Computed values

Compound  Symmetry  Case  Theory  Remark  Result
tetragonal ordered PtSe0.5S0.5  P-4m2, No. 115  -  r²SCAN+rVV10  -  magnetization M 0.00 μB per atom
trigonal Cs2Zr(PO4)2  P-3m1, No. 164  -  r²SCAN+rVV10  -  formation energy -2.86 eV atom⁻¹
Ca2AsCl  R-3m  -  a fit to the RPA's screening (on r²SCAN's bands)  -  screening wave vector 1.21 Å⁻¹
rhombohedral lithium hexahydroxoplatinate(IV) (Li2Pt(OH)6)  R-3, No. 148  -  HSE06  -  calculated min. direct gap 4.74 eV
hexagonal NH4CoCl3  P63, No. 173  -  r²SCAN+rVV10  -  E_hull (compound itself excluded from the hull) 1 meV atom⁻¹; cohesive energy per atom 3.39 eV atom⁻¹
cubic Li2CuSb  F-43m, No. 216  -  HSE06 with spin-orbit coupling  -  calculated energy band gap 0.74 eV
B2 ScCu  Pm-3m, No. 221  -  r²SCAN+rVV10  -  upper edge of the occupied d band -0.27 eV
cubic potassium hexabromoplatinate(IV)  -  -  DD-r²SCANH with spin-orbit coupling  -  minimum direct energy gap less the fundamental gap with the dielectric-dependent hybrid DD-r²SCANH 0.11 eV
rhombohedral Fe4Pt  R-3m, No. 166  -  PBE  -  formation energy -0.07 eV atom⁻¹
tetragonal Rb2Ba4Si2O9  I4/m, No. 87  -  r²SCAN  -  formation energy -2.87 eV atom⁻¹
monoclinic YbScNiSi2  C2/m, No. 12  -  r²SCAN  -  average volume per atom 17.3 Å³/atom
hexagonal TiNiGa  P-62m, No. 189  -  r²SCAN  -  modulus of rigidity 51 GPa; modulus of elasticity in tension 138 GPa
rhombohedral SnP7  R-3, No. 148  gap: HSE06, wavelength: 589, thickness: 500  r²SCAN with independent particles and HSE06's gap, at long wavelengths  -  static refractive index in the independent-particle approximation 2.80; Δn(ω→0) in the IPA 0.129
hexagonal Lu3Mg3Ga2B  P-62m, No. 189  spin-restricted  r²SCAN  -  bulk modulus B0 75 GPa
β-BaV2(P2O7)2  -  -  r²SCAN+U  the magnetic order is undecided  largest site-resolved magnetic moment 1.54 μB; spontaneous magnetization 0.16 T; FM stabilisation energy against the most favourable competing order 0.0 meV per magnetic atom
orthorhombic SrMgSiSe4  Ama2, No. 40  -  PBE  -  average volume per atom 27.7 Å³/atom
Ni3Pd3Te4  Cm  -  r²SCAN  -  calculated energy band gap 0.00 eV
monoclinic Mn3B2O6  C2/m, No. 12  -  the learned potential PET-OMATPES, at its own relaxed structure and not DFT's  -  volume V from ML-potential-only geometry optimization 10.65 Å³/atom; ΔEf (MLIP-only relaxation) -2.250 eV atom⁻¹; MLIP E_hull (MLIP-relaxed structure) 25 meV atom⁻¹
CuTaS2  P63mc  -  r²SCAN  -  magnetization M 0.00 μB per atom
triclinic NiCo(OH)6  P1, No. 1  -  r²SCAN+U+rVV10  -  calculated energy band gap 1.33 eV
NaLi2AlH6  P21  -  r²SCAN  -  ρ 1.28 g/cc; E_hull (compound itself excluded from the hull) 18 meV atom⁻¹; cohesive energy per atom 2.49 eV atom⁻¹
KAgFe2Te4  P2  -  r²SCAN  -  calculated energy band gap 0.27 eV
orthorhombic Sn3Br2Cl4  Amm2, No. 38  -  r²SCAN+rVV10  -  ρ 4.36 g/cc; E_hull (compound itself excluded from the hull) 36 meV atom⁻¹; cohesive energy per atom 3.10 eV atom⁻¹
orthorhombic Cs2CuTaSe4  Fddd, No. 70  -  r²SCAN+rVV10  -  calculated min. direct gap 2.51 eV
orthorhombic V2OF5  Ima2, No. 46  -  r²SCAN+U  -  average volume per atom 17.0 Å³/atom
orthorhombic NaIn4Br5  Immm, No. 71  -  G0W0 with the Wannier-Mott model (from r²SCAN)  -  energy of the lowest-lying direct excitonic state at the G₀W₀+BSE level 2.29 eV
orthorhombic MnCoGe  Ima2, No. 46  -  r²SCAN  -  formation energy -0.24 eV atom⁻¹
SrRuOsO6  P312  -  r²SCAN  -  ρ 6.32 g/cc; E_hull (compound itself excluded from the hull) -5 meV atom⁻¹; cohesive energy per atom 5.38 eV atom⁻¹
KLiP2O6  C2  -  G0W0 with the Bethe-Salpeter equation (from r²SCAN)  estimated for the indirect exciton, with the direct one at 8.22 eV  calculated G0W0+BSE optical gap 8.07 eV
cubic Rb3AlF6  Fm-3m, No. 225  -  PBE  -  average volume per atom 18.4 Å³/atom
Tl2CO3  Cmc21  -  r²SCAN  -  magnetization M 0.00 μB per atom
orthorhombic CsNaZrF6  Cmc21, No. 36  -  r²SCAN  -  formation energy -3.65 eV atom⁻¹